compound, case, method, remark, result
α-cristobalite SiO2(101) with 4.9 single silanols per nm², "etch step (*O)3Si(OCH3) + HCl(g) → (*O)3SiCl + CH3OH(g) (HCl replacing OCH3), 1.63 nm² cell", transition-state theory on r2SCAN+rVV10, this method missed its lab check on barriers, decadic logarithm of the barrier-crossing frequency per vacant site in s⁻¹ from the gas at 1 Torr and 25 °C -12.5; decadic logarithm of the barrier-crossing frequency per vacant site in s⁻¹ from the gas at 1 Torr and 250 °C -6.4; decadic logarithm of the barrier-crossing frequency per vacant site in s⁻¹ from the gas at 1 Torr and 600 °C -3.1; log10(k/s⁻¹) for barrier crossing from the adsorbed state at 25 °C -10.1; log10(k/s⁻¹) for barrier crossing from the adsorbed state at 250 °C -0.6; log10(k/s⁻¹) for barrier crossing from the adsorbed state at 600 °C 4.4
clean Si(001)-(2×1) surface, "reaction SiH2Cl2(g) → SiH2Cl* + Cl* (dissociative adsorption; the two halves go to the two atoms of one dimer) at whichever two nearby dimer atoms give the lowest path (bare Si and bare Si), 2.36 nm² cell", transition-state theory on rev-vdW-DF2//r2SCAN+rVV10, r2SCAN+rVV10 missed its lab check on barriers, "log10 of the number of barrier crossings per second per free site from the gas at 1 Torr, 400 °C 3.0; log10 of the number of barrier crossings per second per free site from the gas at 1 Torr, 600 °C 2.6; log10 of the number of barrier crossings per second per free site from the gas at 1 Torr, 800 °C 2.4; log10 of the number of barrier crossings per second per free site from the gas at 1 Torr, 1000 °C 2.3; log10(k/s⁻¹) from the adsorbed state at 400 °C 11.3; log10(k/s⁻¹) from the adsorbed state at 600 °C 11.4"